According to rev-vdW-DF2, the band of the Si-N stretch of NH2 bonded to Hf and Si (the higher in wavenumber of 2 such; one mode per cell) at the reacting site after the step N-H* + N-Hf(NH2)3* → (N)2Hf(NH2)2* + NH3 (earlier: HfCl4 binds at N-H and loses Cl as HCl, then NH3 replaces the grafted group's Cl with NH2, releasing HCl (three times)) on β-Si3N4(0001) (NH2: 6.0 nm⁻², NH: 6.0 nm⁻²) (computational cell 1.5 nm² in area) (remark: such values missed their lab check in r2SCAN+rVV10; the product may have lower forms) has a harmonic frequency of 786 cm-1.
According to HSE06 at r2SCAN's lattice, a defect pair of N replacing P and Mg replacing In in indium monophosphide (charge -1, C3v symmetry, local vibrational mode: the highest of 4, mainly a stretch of Mg-N) has a vibrational wavenumber in the harmonic approximation using a cell with 64 sites and a single k point of 454 cm-1.
At the DFT (PBEsol) level, the band of the skeletal bend at CH bonded to two C and Hf (mixed with the bend of CH bonded to two C and Hf; skeletal bend at Hf bonded to 10 C, Cl and O; the higher in wavenumber of 2 such; 4 modes per cell) at the reacting site after the step O-H* + HfCp2Cl2 → O-Hf(C5H5)2Cl* + HCl on α-cristobalite SiO2(101) with 4.9 single silanols per nm² (1.6 nm² cell) (remark: such values missed their lab check in r2SCAN+rVV10; the product may have lower forms) shows an intensity-weighted band centre (harmonic) of 828 cm-1.
At the r2SCAN+rVV10 level, the band of the bend of OH bonded to Si (mixed with the Si-O stretch of OH bonded to Si; motion of the slab's own bonds; the lower in wavenumber of 2 such; one mode per cell) at the reacting site before the step O-H* + O-MoO2Cl* → (O)2MoO2* + HCl (earlier: MoO2Cl2 binds at O-H and loses Cl as HCl) on Si(100)-(2×1), with one OH and one H on each dimer, and every OH on the same side of the row (1.2 nm² cell) shows a harmonic frequency of 897 cm-1.
At the r2SCAN meta-GGA level, a defect pair of Si replacing Hf and Si replacing Hf in hafnium zirconate [Pc] (polar orthorhombic phase, Hf and Zr in alternate (001) planes, charge 0, C1 symmetry, further mode above the host's phonon bands: the only one, largest on an O with 1 Hf, 2 Zr and 2 O as neighbours) shows a harmonic vibrational frequency of 817 cm-1.
According to DFT (PBEsol), the band of the Ga-O stretch of O bonded to Ga, Hf, In and Zn (mixed with the Zn-O stretch of O bonded to Ga, Hf, In and Zn; one mode per cell) at the reacting site after the step O-HfCl3* + H2O → O-HfCl2(OH)* + HCl (earlier: HfCl4 binds at O-H and loses Cl as HCl) on amorphous InGaZnO4 slab bearing 6.9 OH per square nanometer of surface (computational cell 1.2 nm² in area) (remark: such values missed their lab check in r2SCAN+rVV10; one small patch, and a learned potential made the glass; other bonds also changed, which the equation doesn't show; the product may have lower forms) has a harmonic frequency of 587 cm-1.
According to r2SCAN meta-GGA, Si on Y's site next to a vacancy of O in cubic Y2O3 [Ia-3] (charge +3, C1 symmetry, local vibrational mode: the 2nd highest of 4) (remark: its lab check passed, but had no case like this) has a harmonic vibrational frequency of 803 cm-1 and a harmonic wavenumber for ²⁸Si → ³⁰Si isotopic substitution at the Si atom of the defect of 792 cm-1.
At the r2SCAN+rVV10 level, the band of the antisymmetric Al-N stretch of NH bonded to three Al (one mode per cell) at the reacting site after the step N-H* + HfCl4 → N-HfCl3* + HCl on AlN(10-10), with one NH2 on each top Al and one H on each top N (0.9 nm² cell) (remark: noisy force constants; the product may have lower forms; less sure, as it couples to atoms that were held) shows a harmonic frequency of 703 cm-1.
At the RPBE at r2SCAN's lattice level, B on Ga's site next to B on Ga's site in wurtzite GaN [P63mc] (charge +1, C1 symmetry, local vibrational mode: the highest of 13 found about its light atoms) (remark: further local modes may be missing) shows a harmonic vibrational frequency of 961 cm-1.
According to PBEsol at r2SCAN's lattice, a defect pair of N replacing Se and In replacing Zn in zinc monoselenide (charge 0, C3v symmetry, local vibrational mode: the 2nd highest of 2, 2-fold degenerate) has a vibrational wavenumber in the harmonic approximation using a cell with 64 sites and a single k point of 507 cm-1.
According to r2SCAN+rVV10, the band of the symmetric Ru-O stretch of O bonded to In and three Ru (mixed with the O-In stretch of In bonded to two C and O; one mode per cell) at the reacting site after the step InMe3 → InMe2* + Me* on p(2×2)-O on Ru(0001) at a quarter monolayer in hcp hollows (computational cell 1.0 nm² in area) (remark: such values missed their lab check in r2SCAN+rVV10; the product may have lower forms) has a harmonic frequency of 560 cm-1 and a harmonic vibrational frequency upon H-to-D isotopic substitution of 542 cm-1.
According to RPBE at r2SCAN's lattice, a defect pair of Li in an interstitial position and Si replacing As in gallium monoarsenide (charge 0, C3v symmetry, local vibrational mode: the 2nd highest of 4, shared by the defect's Si and Li, 2-fold degenerate) has a vibrational wavenumber in the harmonic approximation using a cell with 64 sites and a single k point of 380 cm-1.